Computed values

Q: What does ωB97X-D3(BJ) give for the ligand-exchange pathway from ZrH2Cl2 + SiH4 to ZrH3Cl + SiH3Cl in the gas phase?
A: The r(Zr–Cl) of the reacting bond in the first reactant is 2.32 angstrom, the MBO of the reacting Zr–Cl bond in reactant 1 is 1.11, the Hirshfeld partial charge on the Zr atom of the first reactant is 0.67 e, the separation between the Si and H atoms of the second reactant's reacting bond is 1.48 angstrom, the Mayer bond order of the reacting Si-H bond in the second reactant is 0.96 and the Hirshfeld charge on Si in the second reactant is 0.29 e.